{"compound": "surface dissociation step CH₃CCHCCH₃* + * → CH₃CCHCCH₂* + H* on Al/Rh-terminated RhAl(110)", "method": "rev-vdW-DF2", "remark": "this method missed its lab check", "activation energy from the adsorbed reactant [eV]": 0.34}
{"compound": "gas-phase reaction Al(CH3CH(CH2)CH3)2(EtCp) → Al(cyclo[C(CH2)CHCHCHCH])(CH3CH(CH2)CH3)2 + CH3", "method": "PBE0-D3(BJ)", "remark": "not checked against measurements", "enthalpy of reaction at 298 K [kJ/mol]": 308.0, "Δ_rS(298 K, 1 bar) [J/(mol K)]": 170}
{"compound": "a free-standing (001) film of 4 cation layers cut from monoclinic (P21/c) ZrO2", "system": "with 2 × (O replaced by 2 F) on each face per 27 Å² cell", "method": "HSE06 on r²SCAN+rVV10 geometries", "remark": "not checked against measurements; the k-mesh can miss a band edge", "average ionization potential of the two surfaces [eV]": 10.36, "E_vac − E_CBM averaged over both faces [eV]": 4.75, "calculated band-gap energy (counting any surface states) [eV]": 5.60}
{"compound": "zincblende AsB", "system": "antimony incorporated on the boron sublattice, charge +2, no free-carrier scattering, 1e20 defects/cm³", "method": "r²SCAN + T-matrix and Boltzmann transport", "remark": "this method missed its lab check on dopants that give free carriers", "average phonon-defect scattering rate at 1.5 THz due to force-constant changes only [ns⁻¹]": 0.15, "average phonon-defect scattering rate at 2 THz due to force-constant changes only [ns⁻¹]": 0.54, "average phonon-defect scattering rate at 3 THz due to force-constant changes only [ns⁻¹]": 4.9, "average phonon-defect scattering rate at 4 THz due to force-constant changes only [ns⁻¹]": 63, "average phonon-defect scattering rate at 6 THz due to force-constant changes only [ns⁻¹]": 57, "average phonon-defect scattering rate at 8 THz due to force-constant changes only [ns⁻¹]": 28}
{"compound": "clean rhodium (111) surface", "system": "reaction BuSH → SBu* + H* (by S-H scission; BuSH = butanethiol), 0.99 nm² cell, gas at 10 Pa", "method": "transition-state theory on rev-vdW-DF2//r²SCAN+rVV10", "remark": "this method missed its lab check on sticking probabilities; its electronic state is in doubt; r2SCAN+rVV10's magnetism here may be an artefact", "log₁₀ of the net reaction rate per surface site (s⁻¹) at 150 °C, side reactions ignored": 4.4, "log₁₀ of the net reaction rate per surface site (s⁻¹) at 250 °C, side reactions ignored": 4.4, "log₁₀ of the net reaction rate per surface site (s⁻¹) at 350 °C, side reactions ignored": 4.3, "log₁₀ of the net reaction rate per surface site (s⁻¹) at 450 °C, side reactions ignored": 4.3}
{"compound": "Cd₇Sc", "space_group": "Cmcm", "system": "axes a < c < b", "method": "r²SCAN", "a-axis length [Å]": 7.328, "b [Å]": 10.063, "c-axis lattice parameter [Å]": 9.311}
{"compound": "amorphous In-Ga-Zn oxide (In:Ga:Zn = 1:1:4)", "system": "In atom (bonded to 5 O; 3.71 Å from the defect) at interstitial H (charge +1; as a hydroxyl; nearest metals Ga at 2.5 Å, Zn at 2.5 Å, Zn at 2.6 Å, Zn at 2.7 Å and In at 2.8 Å)", "method": "HSE06 on r²SCAN geometries", "remark": "such values missed their lab check, which had only other elements; a learned potential made the glass", "indium-115 quadrupolar coupling C_Q [MHz]": 163}
{"compound": "the gas-phase dissociation SiMe2(SMe)⁻ → SiMe2 + SMe⁻", "method": "ωB97M-V//ωB97X-D3(BJ)", "remark": "not checked against measurements", "E_diss at 0 K [eV]": 2.14}
{"compound": "SiCl₄* → SiCl₃* + Cl* on Ru/Si-terminated RuSi(110) with the CsCl structure", "method": "optB88-vdW//rev-vdW-DF2", "remark": "the same calculation in rev-vdW-DF2 missed its lab check; DFT didn't follow the whole path", "activation energy from the adsorbed reactant [eV]": 0.72, "E_TS relative to the gas-phase reactant [eV]": 0.21}
{"compound": "beta-N₄Si₃", "system": "pair made of germanium incorporated on the silicon sublattice and oxygen incorporated on the nitrogen sublattice, charge 0, spin 1/2, on the N site with 3 Si at a mean 1.73 Å, about Cs symmetry, nucleus: Si with 4 N at 1.71 to 1.74 Å, 2.9 Å from the atom with the most spin, mean of 2 alike", "method": "HSE", "remark": "this charge is never the stable one; the isotropic part lacks core polarization", "weakest principal silicon-29 hyperfine coupling [MHz]": 3.77, "intermediate-magnitude principal value of the ²⁹Si hyperfine tensor [MHz]": 4.86, "silicon-29 hyperfine interaction along the principal axis of strongest coupling [MHz]": 5.29}
{"compound": "free-standing (001) slab of monoclinic (P21/c) Hf₀.₅Zr₀.₅O₂ with 6 cation layers", "system": "Hf and Zr in alternate planes, with 1 × (O replaced by NH) on each face per 27 Å² cell", "method": "HSE06 on r²SCAN+rVV10 geometries", "remark": "this method missed its lab check; sensitive to the arrangement of H; the k-mesh can miss a band edge", "IP (bulk VBM, higher-vacuum-level side) [eV]": 7.45, "ionisation energy from the bulk band edge (face with the lower vacuum level) [eV]": 7.32}
{"compound": "gaseous Nb(NtBu)Br3⁺", "system": "doublet, cation of: tribromo(tert-butylimido)niobium", "method": "ωB97X-D3(BJ)", "minimum Hirshfeld atomic spin population ρ_s(Br)": 0.00, "most positive spin population of an individual bromine atom from Hirshfeld analysis": 0.11}
{"compound": "wurtzite AlN", "system": "germanium incorporated on the aluminum sublattice, net spin 0 μB at charge +1 and 1 μB at charge 0", "method": "DD-r²SCAN", "remark": "one charge is never the lowest (negative U)", "total mass-weighted distortion ΔQ (+1/0) [amu^½ Å]": 2.43, "maximum displacement of any atom between the q = +1 and q = 0 geometries [Å]": 0.21}
{"compound": "gas-phase ion-pair formation e⁻ + SiMeCl3 → SiCl3⁻ + CH3⁺ + e⁻", "method": "CCSD(T)//ωB97X-D3(BJ)", "remark": "not checked against measurements", "thermochemical threshold at 0 K [eV]": 10.91}
{"compound": "D0a MoNi₃", "system": "with the a axis shorter than b", "method": "TASK", "remark": "not checked against measurements", "Fermi surface area (both spin channels included) [Å⁻²]": 29.9, "average Fermi velocity [×10⁵ m/s]": 3.40, "N(E_F) [states/(eV atom)]": 0.745}
{"compound": "SiMe3(OMe) adsorbed on Ru(0001), with a quarter layer of O in hcp hollows (2×2)", "system": "coverage 0.99 per nm², intact", "method": "rev-vdW-DF2", "remark": "not checked against measurements", "E_ad (negative values indicate attraction to the surface) [eV]": -0.72}
{"compound": "Sn-doped anatase TiO₂ (1 Sn replacing Ti per 8 f.u.)", "system": "(101) film at -2% biaxial strain, space group Cm, the ideal anatase cell's axes", "method": "GGA-PBEsol", "remark": "not checked against measurements", "cell length a [Å]": 3.829, "b [Å]": 3.711, "c-axis lattice constant [Å]": 9.674, "V_f.u. [Å^3]": 34.34, "largest departure of a unit-cell angle from 90° [°]": 2.4}
{"compound": "OsAl", "space_group": "Pm-3m", "system": "Cl migration by the interstitial mechanism, at the highest saddle for diffusion in three dimensions, Cl next to 3 Al and 2 Os", "method": "r²SCAN", "lower local-mode energy ħω_⊥ of chlorine transverse to the path (frozen host) [meV]": 52, "vibrational quantum of Cl for the higher of two modes orthogonal to the reaction coordinate (rigid host) [meV]": 61}
{"compound": "carbon substituted for silicon near the interface of SiO₂ with the (1-100) face of 4H-SiC", "system": "2.0 Å into the 4H-SiC from interface 1, at a site bonded to 4 C", "method": "HSE", "remark": "one site in one model; this method missed its lab check; includes rebonding", "fixed-geometry +1 → 0 level above the valence-band edge of 4H-SiC [eV]": 1.72, "structural relaxation energy after vertical charging, q = +1 to q = 0 [eV]": 1.28, "mass-weighted distortion ΔQ (+1/0) [amu^½ Å]": 5.9}
{"compound": "Cl⁻ formation from gaseous IrOCl₄ by electron-induced ion-pair dissociation, leaving IrOCl₃⁺", "method": "PBE0-D3(BJ)//ωB97X-D3(BJ)", "remark": "not checked against measurements", "thermochemical threshold at 0 K [eV]": 7.83}
{"compound": "N on O's site in amorphous In-Zn oxide (In:Zn = 1:5)", "system": "at an O site originally bonded to Zn at 2.02 Å, Zn at 2.04 Å, Zn at 2.05 Å, In at 2.30 Å, Fermi level at the conduction band minimum, against ½N2 and ½O2", "method": "r²SCAN", "remark": "a learned potential made the glass; not checked against measurements, and a related check on crystals missed; one site in one model", "energy of formation for charge state +1 [eV]": 4.72, "energy of formation for charge state -1 [eV]": 4.00}
{"compound": "the gas-phase reaction Co(acac)(CO)2 + NH3 → Co(NH2)(CO)2 + Hacac", "system": "acac: acetylacetonato", "method": "ωB97M-V//PBE0-D3(BJ)", "remark": "not checked against measurements; a ground state's spin is unsure", "enthalpy of reaction at 298 K [kJ/mol]": 138.1, "Δ_rG (298 K, 1 bar) [kJ/mol]": 123, "Δ_rG (500 K, 1 bar) [kJ/mol]": 111, "Δ_rG (700 K, 1 bar) [kJ/mol]": 99}
{"compound": "solid AsI3", "system": "molecular crystal, space group R-3, 2 formula units per primitive cell", "method": "rev-vdW-DF2", "remark": "this method missed its lab check on differences between like compounds; the crystal's bond lengths may be wrong, to judge by measurements", "zero-point energy change on sublimation [kJ/mol]": -1.0}
{"compound": "orthorhombic BMo", "system": "r2SCAN structure, axes c < a < b", "method": "r²SCAN + SOC", "average Fermi velocity [×10⁵ m/s]": 6.94}
{"compound": "tetragonal HfO₂ (P42/nmc)", "system": "clamped to the polar phase's (001) plane at -2% biaxial strain, in its own lowest orientation", "method": "GGA-PBEsol", "remark": "not checked against measurements", "ε_∞ (mean)": 5.19}
{"compound": "Si₂Ti", "space_group": "Fddd", "system": "freestanding 0.64 nm thick membrane with (001) surface orientation, made, with a the shortest axis and c the longest, 3 atomic layers, with 5.1 F atoms/nm² adsorbed in an ordered layer on the top face", "method": "PBEsol on rescaled r²SCAN geometries", "remark": "this method missed its lab check on elements' work functions", "work function Φ averaged over both faces [eV]": 4.92}
{"compound": "amorphous In-Sn-Zn oxide (In:Sn:Zn = 3:1:2)", "method": "HISS", "remark": "a learned potential made the glass; not checked against measurements; larger cells give narrower gaps", "calculated band gap including tail states [eV]": 3.00}
{"compound": "near-interfacial V_O in an amorphous HfO₂/InGaZnO₄ bilayer, both layers amorphous", "system": "4.3 Å into the amorphous HfO2 from interface 1, at a site bonded to 3 Hf", "method": "HISS", "remark": "one site in one model; shallow levels aren't counted; a nearby site is lower; a lower state of another sort isn't counted; includes a wider rearrangement of the stack; a lower structure may be missing", "charge state stable throughout the band gap of amorphous InGaZnO₄ [e]": 2}
{"compound": "reaction Cu(dmap)2* → Cu(CH3N(CH3)CH2C(CH3)O)(dmap)* + H* on Al-terminated θ-CuAl2(001) precovered with 3.8 CH3 per nm²", "system": "1.83 nm² cell, dmap: 1-dimethylamino-2-propoxide", "method": "harmonic transition-state theory on r²SCAN+rVV10//rev-vdW-DF2", "remark": "the same calculation in rev-vdW-DF2 missed its lab check on clean surfaces' barriers; the barrier may be too high, as the path starts above the reactants' lowest state; the surface itself rearranges; the layer rearranges into a higher form than its reference, and a lower one may exist; the search may have missed a lower arrangement of the layer; may be too fast, as any rise to the separated fragments isn't counted", "log10(reaction probability per collision from the gas) at 300 °C, site blocking by the layer ignored": 0.0}
{"compound": "W", "space_group": "Im-3m", "system": "freestanding 0.46 nm thick membrane with (111) surface orientation, made, 5 atomic layers", "method": "PBEsol on rescaled r²SCAN geometries", "remark": "not checked against measurements", "energy ΔE above the bulk crystalline phase (T = 0 K) [eV/atom]": 1.660, "surface excess energy based on nominal area at 0 K [J/m^2]": 3.85}
{"compound": "reaction MoCl5* + SiH3* → MoCl4* + SiH3Cl* on Si-terminated hexagonal MoSi2(10-11)", "method": "RPBE//rev-vdW-DF2", "remark": "this method puts whole depositions too far uphill; the surface itself rearranges", "ΔE_rxn (species adsorbed separately) [eV]": -0.10}
{"compound": "V_O + 2 H near the a-Al₂O₃/a-InGa₃Zn₂O₈ interface", "system": "5.2 Å into the amorphous Al2O3 from interface 1", "method": "HSE", "remark": "one site in one model; the passivant doesn't stay bonded at the defect; this method missed its lab check", "isotropic 27Al hyperfine parameter at the most spin-polarized atom in charge state +3 [MHz]": 374.0}